{"compound": "orthorhombic Al4PAs2Sb", "space_group": "Amm2", "method": "DFT-PBE", "remark": "doubtful", "static permittivity": 12.0}
{"compound": "hexagonal ZnS (zinc sulfide)", "space_group": "P6_222", "method": "DFT-PBEsol", "static permittivity": 15.4, "measured": "ZnS (phase not stated): static permittivity = 8.37 (single crystal)"}
{"compound": "SnF2", "space_group": "Fm-3m", "method": "DFT (LDA)", "static permittivity": 202.6}
{"compound": "tetragonal Ba2HfZrO6", "space_group": "P4/mmm", "system": "pressure: 4.5 GPa", "method": "DFT-PBEsol", "static permittivity": 47.2}